Relaxed structures from a DFT study of the etch step (*N)(*O)2Si(NH2) + HF(g) + HF(g) → (*N)(*O)SiF(NH2) + *OH + HF(g) (HF breaking the Si-O back bond, with a second HF as the proton's relay) on amorphous Si2N2O with 1.7 NH2, 3.4 OH and 3.4 NH per nm²

They can include metastable forms, forms that only their symmetry keeps from distorting, and reference structures, such as a clean host or a free molecule. Many lattices were held, and may come from another functional. Learned potentials proposed many of the starting structures, and made any amorphous part.

A slab (2 F, 26 H, 38 N, 18 O and 35 Si atoms), relaxed in r2SCAN+rVV10 with the first 43 atoms held:
119
Lattice="10.922 0 0 0.0679 10.7905 0 0 0 27.5" pbc="T T F"
H 0.708 9.594 6
H 10.115 7.177 6.79
N 0.896 10.101 6.853
H 7.609 5.787 6.981
H 4.85 7.588 7.139
H 3.106 3.447 7.18
H 0.412 4.178 7.151
H 6.426 8.573 7.28
H 3.903 5.499 7.486
H 7.761 3.693 7.649
O 9.733 1.228 7.785
H 4.053 0.94 7.923
N 7.094 8.241 7.956
Si 10.594 10.637 7.956
N 2.712 3.195 8.079
Si 4.576 6.609 8.206
Si 7.427 6.565 8.23
Si 10.137 7.73 8.165
N 9.49 9.339 8.226
N 7.232 0.273 8.261
Si 1.631 9.395 8.302
H 3.095 9.39 8.338
N 7.762 3.069 8.437
Si 1.142 3.917 8.402
H 6.286 0.528 8.525
Si 8.35 1.501 8.583
N 0.922 7.84 8.628
Si 3.59 1.934 8.909
Si 7.85 9.495 8.861
N 6.018 6.035 9.082
N 8.939 6.819 9.06
N 0.775 10.541 9.269
N 3.588 7.161 9.469
O 0.424 2.97 9.571
N 1.164 5.246 9.554
Si 1.85 6.815 9.665
O 4.874 2.335 9.835
O 2.588 1.441 10.069
Si 8.107 3.356 10.133
N 8.503 1.684 10.305
N 9.365 4.446 10.44
Si 9.002 6.091 10.548
Si 0.161 4.258 10.594
Si 1.452 0.445 10.608
N 7.646 9.674 10.624
Si 6.166 5.474 10.73
N 6.691 3.835 10.955
Si 3.837 7.183 11.186
Si 7.769 0.55 11.273
Si 5.558 2.589 11.285
O 10.336 6.609 11.289
N 2.106 7.26 11.345
O 2.444 10.042 11.277
N 7.526 6.312 11.39
O 4.805 5.906 11.5
N 0.403 1.04 11.868
N 6.281 1.152 12.018
O 4.409 8.376 12.137
Si 1.799 8.781 12.065
N 0.127 9.103 12.063
O 4.529 3.426 12.194
N 0.401 4.022 12.324
Si 7.96 9.218 12.337
Si 10.42 7.637 12.555
N 8.794 10.739 12.558
Si 10.466 10.607 12.678
Si 0.794 2.415 12.855
Si 8.001 6.409 13.037
N 8.82 7.915 12.974
N 2.425 2.225 13.243
Si 5.915 0.188 13.462
Si 3.627 3.395 13.505
N 6.653 9.361 13.461
Si 10.738 5.076 13.726
N 0.366 6.742 13.701
N 2.315 8.673 13.71
Si 3.988 8.968 13.653
N 4.315 10.676 13.721
N 8.981 5.163 13.77
O 3.158 4.825 14.077
Si 3.243 1.138 14.319
O 10.907 2.127 14.271
N 6.856 6.447 14.286
O 10.742 10.451 14.298
N 4.385 2.417 14.69
Si 6.447 8.087 14.731
O 6.567 1.016 14.81
Si 1.386 7.663 14.774
O 6.887 3.67 14.864
Si 7.709 5.083 15.016
N 4.776 8.224 14.959
Si 0.38 0.85 15.222
N 0.615 4.557 15.15
Si 5.914 2.484 15.372
H 4.238 7.486 15.417
N 2.068 0.668 15.452
Si 2.248 4.996 15.457
H 10.805 9.083 15.532
H 0.307 3.702 15.589
H 7.392 0.548 15.71
N 2.373 6.668 15.764
O 0.534 8.474 15.907
O 7.391 8.361 16.03
H 2.355 10.727 16.121
H 7.528 9.258 16.359
F 7.961 0.267 16.561
N 8.075 5.296 16.64
H 9.704 0.563 16.697
O 10.623 0.866 16.678
H 3.672 3.786 16.743
O 2.76 4.103 16.707
H 2.21 6.894 16.742
H 8.417 6.198 16.944
N 5.744 2.575 17.051
H 8.419 4.536 17.21
H 5.134 1.931 17.535
H 8.215 1.615 17.607
H 6.482 2.909 17.656
F 8.424 2.412 18.061

A slab (2 F, 26 H, 38 N, 18 O and 35 Si atoms), relaxed in r2SCAN+rVV10 with the first 43 atoms held:
119
Lattice="10.922 0 0 0.0679 10.7905 0 0 0 27.5" pbc="T T F"
H 0.708 9.594 6
H 10.115 7.177 6.79
N 0.896 10.101 6.853
H 7.609 5.787 6.981
H 4.85 7.588 7.139
H 3.106 3.447 7.18
H 0.412 4.178 7.151
H 6.426 8.573 7.28
H 3.903 5.499 7.486
H 7.761 3.693 7.649
O 9.733 1.228 7.785
H 4.053 0.94 7.923
N 7.094 8.241 7.956
Si 10.594 10.637 7.956
N 2.712 3.195 8.079
Si 4.576 6.609 8.206
Si 7.427 6.565 8.23
Si 10.137 7.73 8.165
N 9.49 9.339 8.226
N 7.232 0.273 8.261
Si 1.631 9.395 8.302
H 3.095 9.39 8.338
N 7.762 3.069 8.437
Si 1.142 3.917 8.402
H 6.286 0.528 8.525
Si 8.35 1.501 8.583
N 0.922 7.84 8.628
Si 3.59 1.934 8.909
Si 7.85 9.495 8.861
N 6.018 6.035 9.082
N 8.939 6.819 9.06
N 0.775 10.541 9.269
N 3.588 7.161 9.469
O 0.424 2.97 9.571
N 1.164 5.246 9.554
Si 1.85 6.815 9.665
O 4.874 2.335 9.835
O 2.588 1.441 10.069
Si 8.107 3.356 10.133
N 8.503 1.684 10.305
N 9.365 4.446 10.44
Si 9.002 6.091 10.548
Si 0.161 4.258 10.594
Si 1.455 0.442 10.613
N 7.681 9.672 10.621
Si 6.167 5.474 10.731
N 6.693 3.835 10.954
Si 3.826 7.165 11.188
Si 7.776 0.544 11.262
Si 5.555 2.596 11.278
O 10.334 6.615 11.286
N 2.095 7.252 11.345
O 2.445 10.027 11.269
N 7.526 6.316 11.39
O 4.799 5.892 11.495
N 0.435 1.038 11.902
N 6.256 1.123 11.952
Si 1.792 8.776 12.066
N 0.122 9.111 12.08
O 4.544 3.411 12.217
O 4.384 8.348 12.156
N 0.398 4.012 12.332
Si 7.968 9.215 12.326
Si 10.418 7.636 12.558
N 8.786 10.756 12.582
Si 10.472 10.617 12.706
Si 0.84 2.421 12.892
Si 7.997 6.417 13.041
N 8.822 7.921 12.976
Si 5.829 0.142 13.336
N 2.464 2.238 13.321
N 6.62 9.347 13.39
Si 3.728 3.355 13.589
Si 10.716 5.062 13.735
N 0.346 6.729 13.707
N 2.286 8.654 13.718
Si 3.954 8.936 13.669
N 4.273 10.641 13.698
N 8.949 5.153 13.783
O 3.239 4.788 14.153
O 10.929 2.117 14.298
N 6.848 6.494 14.275
O 10.717 10.458 14.335
Si 3.274 1.127 14.377
H 7.572 0.809 14.645
O 6.607 0.955 14.678
N 4.5 2.319 14.715
Si 6.44 8.122 14.712
O 6.644 3.803 14.832
Si 1.361 7.646 14.784
Si 7.627 5.094 15.009
N 4.77 8.239 14.98
N 0.623 4.548 15.147
Si 0.386 0.844 15.262
H 4.262 7.483 15.441
N 2.077 0.641 15.487
Si 2.255 4.986 15.47
H 10.76 9.049 15.543
Si 6.033 2.461 15.567
H 0.321 3.687 15.579
N 2.361 6.663 15.77
O 0.504 8.454 15.916
O 7.411 8.453 15.972
H 2.357 10.71 16.169
F 7.632 2.233 16.365
H 7.443 9.325 16.389
N 8.024 5.291 16.631
O 10.653 0.907 16.726
O 2.734 4.105 16.747
H 2.186 6.883 16.747
H 9.792 0.504 16.917
H 7.845 0.972 16.943
H 3.68 3.929 16.854
H 8.502 6.132 16.923
N 5.341 2.417 17.132
F 8.095 0.061 17.216
H 4.386 2.114 17.25
H 8.257 4.492 17.2
H 5.878 2.343 17.982

A slab (2 F, 26 H, 38 N, 18 O and 35 Si atoms), relaxed in r2SCAN+rVV10 with the first 43 atoms held:
119
Lattice="10.922 0 0 0.0679 10.7905 0 0 0 27.5" pbc="T T F"
H 0.708 9.594 6
H 10.115 7.177 6.79
N 0.896 10.101 6.853
H 7.609 5.787 6.981
H 4.85 7.588 7.139
H 3.106 3.447 7.18
H 0.412 4.178 7.151
H 6.426 8.573 7.28
H 3.903 5.499 7.486
H 7.761 3.693 7.649
O 9.733 1.228 7.785
H 4.053 0.94 7.923
N 7.094 8.241 7.956
Si 10.594 10.637 7.956
N 2.712 3.195 8.079
Si 4.576 6.609 8.206
Si 7.427 6.565 8.23
Si 10.137 7.73 8.165
N 9.49 9.339 8.226
N 7.232 0.273 8.261
Si 1.631 9.395 8.302
H 3.095 9.39 8.338
N 7.762 3.069 8.437
Si 1.142 3.917 8.402
H 6.286 0.528 8.525
Si 8.35 1.501 8.583
N 0.922 7.84 8.628
Si 3.59 1.934 8.909
Si 7.85 9.495 8.861
N 6.018 6.035 9.082
N 8.939 6.819 9.06
N 0.775 10.541 9.269
N 3.588 7.161 9.469
O 0.424 2.97 9.571
N 1.164 5.246 9.554
Si 1.85 6.815 9.665
O 4.874 2.335 9.835
O 2.588 1.441 10.069
Si 8.107 3.356 10.133
N 8.503 1.684 10.305
N 9.365 4.446 10.44
Si 9.002 6.091 10.548
Si 0.161 4.258 10.594
Si 1.455 0.443 10.611
N 7.681 9.657 10.607
Si 6.159 5.466 10.728
N 6.685 3.827 10.956
Si 7.765 0.533 11.248
Si 3.826 7.183 11.19
Si 5.557 2.572 11.295
O 10.339 6.609 11.283
N 2.095 7.261 11.345
O 2.447 10.037 11.269
N 7.521 6.308 11.381
O 4.797 5.903 11.502
N 0.442 1.044 11.903
N 6.25 1.092 11.935
O 4.36 8.389 12.143
Si 1.801 8.785 12.069
N 0.126 9.114 12.08
O 4.597 3.382 12.312
N 0.428 4.012 12.325
Si 7.958 9.187 12.305
Si 10.423 7.638 12.549
N 8.783 10.732 12.56
Si 10.469 10.619 12.697
Si 0.864 2.417 12.892
Si 7.994 6.395 13.024
N 8.822 7.899 12.967
N 6.596 9.272 13.341
Si 5.918 0.138 13.4
N 2.487 2.227 13.357
Si 3.695 3.388 13.635
Si 10.739 5.075 13.705
N 0.366 6.741 13.691
N 2.295 8.693 13.722
Si 3.971 8.98 13.673
N 8.977 5.146 13.756
N 4.336 10.689 13.795
O 3.189 4.814 14.191
H 7.721 0.878 14.305
O 0.019 2.14 14.289
N 6.848 6.428 14.271
O 10.712 10.487 14.329
Si 3.296 1.151 14.466
O 6.794 0.858 14.602
Si 6.435 8.079 14.671
Si 1.357 7.681 14.776
N 4.441 2.438 14.889
N 4.77 8.199 14.948
Si 7.749 5.126 15.039
O 6.924 3.701 15.072
N 0.568 4.576 15.148
Si 0.376 0.87 15.263
H 4.233 7.465 15.41
N 2.06 0.658 15.528
Si 2.183 5.018 15.515
H 10.754 9.1 15.493
H 0.289 3.698 15.558
N 2.332 6.699 15.785
Si 5.707 2.971 15.879
O 7.41 8.394 15.937
O 0.465 8.481 15.886
H 7.523 9.298 16.261
H 2.33 10.771 16.257
N 8.148 5.516 16.637
O 10.588 0.962 16.703
H 7.303 0.67 16.782
H 9.673 0.665 16.811
O 2.57 4.153 16.811
H 8.466 6.466 16.794
H 2.142 6.932 16.756
F 6.176 1.765 16.864
F 8 0.062 17.014
H 3.548 4.175 17.011
N 5.224 4.101 17.111
H 5.755 4.968 17.122
H 8.655 4.859 17.213
H 5.272 3.713 18.047

A slab (2 F, 26 H, 38 N, 18 O and 35 Si atoms), relaxed in r2SCAN+rVV10 with the first 43 atoms held:
119
Lattice="10.922 0 0 0.0679 10.7905 0 0 0 27.5" pbc="T T F"
H 0.708 9.594 6
H 10.115 7.177 6.79
N 0.896 10.101 6.853
H 7.609 5.787 6.981
H 4.85 7.588 7.139
H 3.106 3.447 7.18
H 0.412 4.178 7.151
H 6.426 8.573 7.28
H 3.903 5.499 7.486
H 7.761 3.693 7.649
O 9.733 1.228 7.785
H 4.053 0.94 7.923
N 7.094 8.241 7.956
Si 10.594 10.637 7.956
N 2.712 3.195 8.079
Si 4.576 6.609 8.206
Si 7.427 6.565 8.23
Si 10.137 7.73 8.165
N 9.49 9.339 8.226
N 7.232 0.273 8.261
Si 1.631 9.395 8.302
H 3.095 9.39 8.338
N 7.762 3.069 8.437
Si 1.142 3.917 8.402
H 6.286 0.528 8.525
Si 8.35 1.501 8.583
N 0.922 7.84 8.628
Si 3.59 1.934 8.909
Si 7.85 9.495 8.861
N 6.018 6.035 9.082
N 8.939 6.819 9.06
N 0.775 10.541 9.269
N 3.588 7.161 9.469
O 0.424 2.97 9.571
N 1.164 5.246 9.554
Si 1.85 6.815 9.665
O 4.874 2.335 9.835
O 2.588 1.441 10.069
Si 8.107 3.356 10.133
N 8.503 1.684 10.305
N 9.365 4.446 10.44
Si 9.002 6.091 10.548
Si 0.161 4.258 10.594
Si 1.451 0.443 10.612
N 7.664 9.661 10.619
Si 6.162 5.467 10.727
N 6.689 3.829 10.953
Si 3.831 7.173 11.187
Si 7.782 0.536 11.262
Si 5.569 2.572 11.283
O 10.333 6.617 11.29
N 2.1 7.258 11.346
O 2.44 10.034 11.277
N 7.522 6.309 11.381
O 4.791 5.885 11.493
N 0.419 1.038 11.889
N 6.273 1.115 11.968
O 4.4 8.365 12.14
Si 1.794 8.778 12.073
N 0.125 9.11 12.103
O 4.592 3.377 12.277
N 0.407 4.024 12.323
Si 7.968 9.207 12.33
Si 10.416 7.635 12.566
N 8.796 10.732 12.558
Si 10.468 10.619 12.719
Si 0.812 2.422 12.865
Si 7.992 6.4 13.027
N 8.815 7.904 12.981
N 2.444 2.233 13.28
Si 5.906 0.155 13.407
N 6.642 9.334 13.431
Si 3.652 3.389 13.561
Si 10.73 5.071 13.729
N 0.36 6.736 13.709
N 2.308 8.667 13.717
Si 3.978 8.962 13.655
N 4.308 10.676 13.708
N 8.969 5.155 13.772
O 3.163 4.829 14.088
N 6.816 6.426 14.242
Si 3.24 1.12 14.346
O 10.906 2.155 14.268
O 10.718 10.496 14.348
O 6.581 0.996 14.701
Si 6.436 8.067 14.71
N 4.361 2.422 14.821
O 6.823 3.688 14.82
Si 1.369 7.669 14.785
Si 7.671 5.086 14.997
N 4.769 8.223 14.958
N 0.617 4.558 15.15
Si 0.362 0.906 15.264
Si 5.981 2.407 15.31
H 4.231 7.493 15.425
H 7.66 0.368 15.545
N 2.057 0.646 15.454
Si 2.243 5.013 15.463
H 10.802 9.119 15.545
H 0.29 3.732 15.628
N 2.356 6.678 15.786
O 0.518 8.488 15.908
O 7.373 8.308 16.012
H 2.328 10.704 16.128
H 7.717 9.195 16.213
F 8.281 10.78 16.25
H 3.238 3.31 16.444
N 7.982 5.326 16.63
O 2.844 4.155 16.707
O 10.736 1.057 16.752
H 2.194 6.909 16.762
H 8.235 6.266 16.908
H 9.844 1.387 16.957
N 6.236 2.289 17.033
H 8.453 4.611 17.17
H 7.704 2.405 17.308
H 5.895 1.438 17.47
F 8.689 2.592 17.455
H 5.86 3.083 17.548

A slab (2 F, 26 H, 38 N, 18 O and 35 Si atoms), relaxed in r2SCAN+rVV10 with the first 43 atoms held:
119
Lattice="10.922 0 0 0.0679 10.7905 0 0 0 27.5" pbc="T T F"
H 0.708 9.594 6
H 10.115 7.177 6.79
N 0.896 10.101 6.853
H 7.609 5.787 6.981
H 4.85 7.588 7.139
H 3.106 3.447 7.18
H 0.412 4.178 7.151
H 6.426 8.573 7.28
H 3.903 5.499 7.486
H 7.761 3.693 7.649
O 9.733 1.228 7.785
H 4.053 0.94 7.923
N 7.094 8.241 7.956
Si 10.594 10.637 7.956
N 2.712 3.195 8.079
Si 4.576 6.609 8.206
Si 7.427 6.565 8.23
Si 10.137 7.73 8.165
N 9.49 9.339 8.226
N 7.232 0.273 8.261
Si 1.631 9.395 8.302
H 3.095 9.39 8.338
N 7.762 3.069 8.437
Si 1.142 3.917 8.402
H 6.286 0.528 8.525
Si 8.35 1.501 8.583
N 0.922 7.84 8.628
Si 3.59 1.934 8.909
Si 7.85 9.495 8.861
N 6.018 6.035 9.082
N 8.939 6.819 9.06
N 0.775 10.541 9.269
N 3.588 7.161 9.469
O 0.424 2.97 9.571
N 1.164 5.246 9.554
Si 1.85 6.815 9.665
O 4.874 2.335 9.835
O 2.588 1.441 10.069
Si 8.107 3.356 10.133
N 8.503 1.684 10.305
N 9.365 4.446 10.44
Si 9.002 6.091 10.548
Si 0.161 4.258 10.594
Si 1.451 0.447 10.607
N 7.666 9.662 10.622
Si 6.165 5.474 10.734
N 6.689 3.833 10.954
Si 3.831 7.186 11.184
Si 7.777 0.54 11.267
Si 5.566 2.574 11.286
O 10.336 6.615 11.283
N 2.099 7.262 11.343
O 2.442 10.04 11.268
N 7.527 6.314 11.399
O 4.802 5.909 11.506
N 0.424 1.048 11.88
N 6.268 1.113 11.975
O 4.382 8.401 12.115
Si 1.788 8.787 12.057
N 0.119 9.116 12.069
O 4.583 3.385 12.267
N 0.425 4.021 12.317
Si 7.971 9.21 12.334
Si 10.428 7.639 12.55
N 8.797 10.736 12.563
Si 10.474 10.624 12.698
Si 0.836 2.42 12.865
Si 8.019 6.413 13.042
N 8.834 7.917 12.988
N 2.46 2.222 13.306
Si 5.905 0.162 13.428
N 6.644 9.328 13.44
Si 3.678 3.376 13.579
Si 3.948 8.972 13.638
Si 10.75 5.067 13.712
N 0.37 6.733 13.69
N 2.279 8.69 13.706
N 4.31 10.671 13.741
N 8.989 5.149 13.756
O 3.185 4.819 14.101
O 10.916 2.154 14.262
N 6.902 6.462 14.317
O 10.772 10.493 14.318
Si 3.263 1.13 14.399
O 6.611 0.997 14.702
Si 6.377 8.069 14.702
N 4.398 2.415 14.828
O 6.793 3.709 14.785
Si 1.36 7.671 14.773
N 4.712 8.131 14.881
Si 7.711 5.044 14.99
N 0.624 4.562 15.141
Si 0.379 0.906 15.253
H 4.155 7.402 15.329
H 7.66 0.382 15.449
Si 6.017 2.406 15.373
N 2.063 0.704 15.521
Si 2.252 5.01 15.464
H 10.836 9.16 15.47
H 0.311 3.714 15.589
N 2.346 6.681 15.77
O 0.467 8.474 15.877
F 8.407 10.721 16.028
O 7.035 8.533 16.143
H 7.805 9.131 16.119
H 2.29 0.08 16.289
H 3.328 3.37 16.496
N 8.111 5.148 16.623
H 9.685 0.787 16.734
O 10.622 1.032 16.704
O 2.831 4.169 16.724
H 2.244 6.933 16.749
H 5.958 9.566 16.843
N 6.341 2.289 17.026
H 8.648 5.933 16.964
H 8.321 4.303 17.136
F 5.407 10.281 17.168
H 6.074 1.434 17.5
H 6.22 3.1 17.616

A slab (2 F, 26 H, 38 N, 18 O and 35 Si atoms), relaxed in r2SCAN+rVV10 with the first 43 atoms held:
119
Lattice="10.922 0 0 0.0679 10.7905 0 0 0 27.5" pbc="T T F"
H 0.708 9.594 6
H 10.115 7.177 6.79
N 0.896 10.101 6.853
H 7.609 5.787 6.981
H 4.85 7.588 7.139
H 3.106 3.447 7.18
H 0.412 4.178 7.151
H 6.426 8.573 7.28
H 3.903 5.499 7.486
H 7.761 3.693 7.649
O 9.733 1.228 7.785
H 4.053 0.94 7.923
N 7.094 8.241 7.956
Si 10.594 10.637 7.956
N 2.712 3.195 8.079
Si 4.576 6.609 8.206
Si 7.427 6.565 8.23
Si 10.137 7.73 8.165
N 9.49 9.339 8.226
N 7.232 0.273 8.261
Si 1.631 9.395 8.302
H 3.095 9.39 8.338
N 7.762 3.069 8.437
Si 1.142 3.917 8.402
H 6.286 0.528 8.525
Si 8.35 1.501 8.583
N 0.922 7.84 8.628
Si 3.59 1.934 8.909
Si 7.85 9.495 8.861
N 6.018 6.035 9.082
N 8.939 6.819 9.06
N 0.775 10.541 9.269
N 3.588 7.161 9.469
O 0.424 2.97 9.571
N 1.164 5.246 9.554
Si 1.85 6.815 9.665
O 4.874 2.335 9.835
O 2.588 1.441 10.069
Si 8.107 3.356 10.133
N 8.503 1.684 10.305
N 9.365 4.446 10.44
Si 9.002 6.091 10.548
Si 0.161 4.258 10.594
Si 1.46 0.438 10.605
N 7.653 9.657 10.609
Si 6.165 5.467 10.732
N 6.688 3.829 10.954
Si 3.834 7.172 11.189
Si 7.764 0.536 11.251
Si 5.571 2.563 11.286
O 10.341 6.598 11.29
N 2.103 7.251 11.349
O 2.457 10.036 11.267
N 7.523 6.311 11.4
O 4.795 5.886 11.5
N 0.429 1.038 11.876
N 6.263 1.103 11.957
N 0.141 9.103 12.05
O 4.386 8.371 12.142
Si 1.812 8.78 12.063
O 4.595 3.351 12.296
N 0.418 4.013 12.324
Si 7.958 9.216 12.321
Si 10.429 7.642 12.542
N 8.801 10.732 12.529
Si 10.467 10.605 12.663
Si 0.824 2.406 12.864
Si 8.006 6.435 13.045
N 8.834 7.925 12.965
N 2.442 2.221 13.325
Si 5.919 0.182 13.447
N 6.631 9.342 13.409
Si 3.67 3.364 13.59
Si 10.741 5.073 13.698
N 8.983 5.155 13.748
N 0.36 6.741 13.703
N 2.307 8.68 13.717
Si 3.988 8.969 13.666
N 4.305 10.682 13.755
O 3.162 4.823 14.067
O 10.899 2.131 14.266
N 6.909 6.485 14.34
O 10.739 10.444 14.284
Si 3.237 1.12 14.416
O 6.59 1.033 14.678
Si 6.465 8.15 14.742
O 6.715 3.745 14.773
Si 1.366 7.684 14.774
N 4.34 2.431 14.896
Si 7.69 5.032 14.948
N 4.781 8.201 14.948
Si 0.323 0.844 15.223
N 0.602 4.558 15.15
Si 6.007 2.391 15.36
Si 2.234 5.031 15.418
H 4.278 7.441 15.4
N 2.009 0.68 15.526
H 0.367 3.627 15.465
H 10.713 9.025 15.571
N 2.345 6.679 15.773
O 0.499 8.466 15.915
O 7.374 8.708 15.958
H 2.282 10.767 16.23
H 3.274 3.318 16.34
H 9.541 0.726 16.645
O 10.485 0.918 16.647
N 8.305 5.036 16.57
H 9.317 5.152 16.609
O 2.895 4.167 16.661
H 2.194 6.911 16.751
H 7.448 8.158 16.766
N 6.368 2.295 17.02
H 4.329 4.809 17.031
H 8.053 4.191 17.08
F 5.248 5.066 17.13
H 6.354 1.385 17.46
H 7.816 6.217 17.45
H 6 3.007 17.637
F 7.571 7.023 17.981

A slab (2 F, 26 H, 38 N, 18 O and 35 Si atoms), relaxed in r2SCAN+rVV10 with the first 43 atoms held:
119
Lattice="10.922 0 0 0.0679 10.7905 0 0 0 27.5" pbc="T T F"
H 0.708 9.594 6
H 10.115 7.177 6.79
N 0.896 10.101 6.853
H 7.609 5.787 6.981
H 4.85 7.588 7.139
H 3.106 3.447 7.18
H 0.412 4.178 7.151
H 6.426 8.573 7.28
H 3.903 5.499 7.486
H 7.761 3.693 7.649
O 9.733 1.228 7.785
H 4.053 0.94 7.923
N 7.094 8.241 7.956
Si 10.594 10.637 7.956
N 2.712 3.195 8.079
Si 4.576 6.609 8.206
Si 7.427 6.565 8.23
Si 10.137 7.73 8.165
N 9.49 9.339 8.226
N 7.232 0.273 8.261
Si 1.631 9.395 8.302
H 3.095 9.39 8.338
N 7.762 3.069 8.437
Si 1.142 3.917 8.402
H 6.286 0.528 8.525
Si 8.35 1.501 8.583
N 0.922 7.84 8.628
Si 3.59 1.934 8.909
Si 7.85 9.495 8.861
N 6.018 6.035 9.082
N 8.939 6.819 9.06
N 0.775 10.541 9.269
N 3.588 7.161 9.469
O 0.424 2.97 9.571
N 1.164 5.246 9.554
Si 1.85 6.815 9.665
O 4.874 2.335 9.835
O 2.588 1.441 10.069
Si 8.107 3.356 10.133
N 8.503 1.684 10.305
N 9.365 4.446 10.44
Si 9.002 6.091 10.548
Si 0.161 4.258 10.594
Si 1.459 0.438 10.61
N 7.658 9.652 10.607
Si 6.162 5.465 10.729
N 6.686 3.826 10.955
Si 7.773 0.53 11.245
Si 3.831 7.169 11.19
Si 5.57 2.562 11.284
O 10.338 6.601 11.293
N 2.102 7.251 11.348
O 2.454 10.031 11.268
N 7.522 6.308 11.392
O 4.79 5.876 11.496
N 0.435 1.039 11.887
N 6.258 1.091 11.933
O 4.388 8.361 12.15
Si 1.808 8.777 12.068
N 0.137 9.104 12.06
O 4.617 3.339 12.33
N 0.417 4.014 12.326
Si 7.966 9.21 12.315
N 8.802 10.728 12.528
Si 10.429 7.639 12.551
Si 10.471 10.607 12.68
Si 0.82 2.41 12.882
Si 8.003 6.424 13.034
N 8.829 7.917 12.967
N 2.446 2.23 13.34
Si 5.901 0.155 13.396
N 6.627 9.33 13.393
Si 3.665 3.374 13.609
Si 10.749 5.077 13.713
N 0.366 6.743 13.705
N 2.306 8.675 13.721
Si 3.981 8.966 13.669
N 4.296 10.685 13.736
N 8.985 5.162 13.761
O 3.188 4.824 14.113
O 10.895 2.13 14.277
N 6.871 6.471 14.302
O 10.732 10.447 14.298
Si 3.225 1.112 14.419
O 6.6 1.007 14.623
Si 6.467 8.131 14.726
O 6.822 3.711 14.77
Si 1.367 7.678 14.787
N 4.362 2.423 14.911
Si 7.705 5.088 14.977
N 4.792 8.232 14.963
N 0.617 4.563 15.148
Si 6.028 2.386 15.218
Si 0.299 0.849 15.258
N 2.004 0.677 15.525
H 0.369 3.652 15.506
Si 2.247 5.024 15.473
H 4.268 7.511 15.456
H 10.731 9.047 15.565
N 2.353 6.687 15.787
O 0.499 8.471 15.918
O 7.438 8.462 15.982
H 2.282 10.786 16.249
H 7.614 9.376 16.284
H 3.295 3.361 16.459
N 8.075 5.205 16.638
O 10.471 0.925 16.667
O 2.82 4.162 16.725
H 9.557 0.577 16.808
H 2.205 6.924 16.764
H 8.923 4.742 16.946
H 7.279 1.519 17.012
N 6.484 2.243 16.969
H 8.108 6.167 16.968
F 7.992 0.134 17.094
H 6.782 3.14 17.363
H 5.783 1.804 17.577
H 6.836 10.635 17.857
F 5.933 10.68 18.224

A slab (2 F, 26 H, 38 N, 18 O and 35 Si atoms), relaxed in r2SCAN+rVV10 with the first 43 atoms held:
119
Lattice="10.922 0 0 0.0679 10.7905 0 0 0 27.5" pbc="T T F"
H 0.708 9.594 6
H 10.115 7.177 6.79
N 0.896 10.101 6.853
H 7.609 5.787 6.981
H 4.85 7.588 7.139
H 3.106 3.447 7.18
H 0.412 4.178 7.151
H 6.426 8.573 7.28
H 3.903 5.499 7.486
H 7.761 3.693 7.649
O 9.733 1.228 7.785
H 4.053 0.94 7.923
N 7.094 8.241 7.956
Si 10.594 10.637 7.956
N 2.712 3.195 8.079
Si 4.576 6.609 8.206
Si 7.427 6.565 8.23
Si 10.137 7.73 8.165
N 9.49 9.339 8.226
N 7.232 0.273 8.261
Si 1.631 9.395 8.302
H 3.095 9.39 8.338
N 7.762 3.069 8.437
Si 1.142 3.917 8.402
H 6.286 0.528 8.525
Si 8.35 1.501 8.583
N 0.922 7.84 8.628
Si 3.59 1.934 8.909
Si 7.85 9.495 8.861
N 6.018 6.035 9.082
N 8.939 6.819 9.06
N 0.775 10.541 9.269
N 3.588 7.161 9.469
O 0.424 2.97 9.571
N 1.164 5.246 9.554
Si 1.85 6.815 9.665
O 4.874 2.335 9.835
O 2.588 1.441 10.069
Si 8.107 3.356 10.133
N 8.503 1.684 10.305
N 9.365 4.446 10.44
Si 9.002 6.091 10.548
Si 0.161 4.258 10.594
Si 1.455 0.441 10.611
N 7.658 9.658 10.61
Si 6.163 5.462 10.726
N 6.689 3.827 10.953
Si 3.83 7.16 11.19
Si 7.777 0.537 11.255
Si 5.569 2.568 11.283
O 10.332 6.611 11.294
N 2.102 7.252 11.348
O 2.448 10.026 11.269
N 7.52 6.306 11.391
O 4.789 5.871 11.491
N 0.426 1.039 11.885
N 6.271 1.111 11.953
Si 1.792 8.775 12.064
N 0.126 9.105 12.076
O 4.41 8.332 12.167
O 4.596 3.359 12.291
N 0.402 4.021 12.327
Si 7.967 9.211 12.314
N 8.801 10.727 12.539
Si 10.416 7.638 12.562
Si 10.471 10.614 12.696
Si 0.811 2.418 12.877
Si 7.992 6.41 13.037
N 8.815 7.912 12.977
N 2.439 2.227 13.308
Si 5.914 0.184 13.418
N 6.627 9.342 13.397
Si 3.656 3.375 13.577
Si 3.971 8.996 13.638
Si 10.727 5.072 13.729
N 0.358 6.741 13.708
N 2.31 8.67 13.712
N 4.302 10.694 13.702
N 8.959 5.163 13.785
O 3.173 4.826 14.082
O 10.886 2.144 14.271
N 6.835 6.475 14.285
O 10.745 10.468 14.313
Si 3.233 1.124 14.398
O 6.597 1.004 14.678
Si 6.467 8.124 14.688
Si 1.371 7.671 14.783
N 4.356 2.426 14.855
O 6.797 3.712 14.887
Si 7.673 5.093 15.026
N 4.779 8.312 15.015
N 0.622 4.566 15.147
Si 0.329 0.882 15.259
Si 5.993 2.372 15.315
H 4.265 7.515 15.409
N 2.025 0.68 15.501
Si 2.254 5.017 15.455
H 0.307 3.73 15.615
H 10.794 9.097 15.562
N 2.38 6.685 15.769
O 0.518 8.471 15.916
O 7.401 8.475 15.98
H 4.707 9.487 16.097
H 7.453 9.4 16.243
H 2.278 0.09 16.288
H 3.276 3.335 16.433
N 8.035 5.322 16.65
O 10.561 0.925 16.695
O 2.845 4.161 16.703
H 2.226 6.917 16.747
F 4.679 10.278 16.7
H 9.778 1.473 16.919
H 8.411 6.216 16.938
N 6.218 2.184 17.047
H 8.418 4.548 17.181
H 7.575 2.299 17.282
H 5.84 1.295 17.375
F 8.618 2.504 17.394
H 5.796 2.928 17.598
